reaction Ru(chd)(CO)3* + O* → Ru(CO)3* + cyclo[CH(O)CH2CH2CHCHCH]* on Ru(10-15) precovered with 5.9 O per nm², 1.69 nm² cell, chd: 1,3-cyclohexadiene by rev-vdW-DF2 (remark: this method missed its lab check on clean surfaces' barriers; a ligand is bound by another atom than usual; the layer rearranges into a higher form than its reference, and a lower one may exist; an adsorbed state may be short-lived; the barrier may be far too high, as the path may not begin at the reactant's lowest pose; the search may have missed a lower arrangement of the layer; only an estimate, as no saddle converged) -> activation barrier from the separately adsorbed reactants 1.98 eV
reaction Ir(MeCp)(chd)* + O* → Ir(cyclo[CH2CHCHCHCHCH])(MeCp)* + OH* on Ir(100), chd: 1,3-cyclohexadiene by RPBE//rev-vdW-DF2 (remark: an adsorbate's ring lies on the surface, and has nearly left its metal; DFT didn't follow the whole path) -> activation barrier from the separately adsorbed reactants 1.13 eV
the reaction CH2C(O)CHC(CH2)O* + O* → CH2C(O)CHC(CH)O* + OH* on Rh(100) by r²SCAN+rVV10//rev-vdW-DF2 (remark: the same calculation in rev-vdW-DF2 missed its lab check) -> activation barrier from the separately adsorbed reactants 1.37 eV